Calculated properties

tetragonal BeNiTi₂Ge₂ (space group #115) / r²SCAN+rVV10 / V/N 13 Å³/atom
Gd2ZnTiO6 (space group P21/c) / r²SCAN / V/N 12 Å³/atom
ZrTaN3 (space group R3c), start: r²SCAN / G₀W₀@r²SCAN / lowest direct bandgap relative to the fundamental bandgap (one-shot GW from r2SCAN) 0.00 eV
monoclinic CrSO₄ (space group #15) / GGA-PBE / E_form -1.4 eV atom⁻¹
monoclinic FeSbS (space group #14) / r²SCAN+rVV10 / ρ 7.13 g/cm³ / energy relative to competing phases 59 meV atom⁻¹ / cohesive energy E_c 3.89 eV atom⁻¹ [experimental value: density = 6.91 g/cm³ (gudmundite)]
Cu3AsS4 (space group I-42m) / GGA-PBE / ρ 4.36 g/cm³ / energy relative to competing phases -16 meV atom⁻¹ / cohesive energy E_c 3.43 eV atom⁻¹ / density of states at the Fermi energy 0.21 per eV per atom [experimental value: density = 4.4 g/cm³ (luzonite)]
tetragonal Ga₂Fe₂Mn₃ (space group #139) / r²SCAN / E_form -0.1 eV atom⁻¹
trigonal Li₃Br₂Cl (space group #164) / r²SCAN / bulk modulus B 30 GPa